vanadium (V) (No. 194) by PBEsol -> crystal density 6.343 g/cm^3, average nearest-neighbor distance 2.593 Å, a-axis length 2.593 Å, cell parameter along the c axis 9.163 Å, avg. NN distance at the V site (12 neighbors) 2.665 Å; vs measured: V (bcc, Im-3m): density = 6.1 g/cm³